At the PBEsol level, Mg2Hg2Zn3CuS8 [Pm, no. 6] shows a D(E) averaged from about 0.4 eV below to about 0.4 eV above EF of 0.292 states/eV per atom.
At the PBEsol level, W3MoSe2Te6 [P3m1] shows a computed smallest valence-to-conduction band gap at the same k-point of 0.348 eV.
According to TPSS, Sc5SnTe4 [I4/m, no. 87] (remark: doubtful: it includes the strain energy of another functional's geometry) has a formation energy of -1.1 eV per atom.
At the WC level, TiMnPd6 [P4/mmm, no. 123] shows a computed band gap of 0.0 eV.